formula & case & method & remark & mean adsorption energy per adsorbate (negative if bound) (0.7 per nm²) [eV] & mean adsorption energy per adsorbate (negative if bound) (2.8 per nm²) [eV] & mean adsorption energy per adsorbate (negative if bound) (4.3 per nm²) [eV] & mean adsorption energy per adsorbate (negative if bound) (5.7 per nm²) [eV] & mean adsorption energy per adsorbate (negative if bound) (6.4 per nm²) [eV] \\
\hline
an adlayer of NH3 on Al/Cu-terminated θ-CuAl2(101) & 1.41 nm² cell & r2SCAN+rVV10//rev-vdW-DF2 & not checked against measurements & -1.02 & -0.84 & -0.77 & -0.61 & -0.52 \\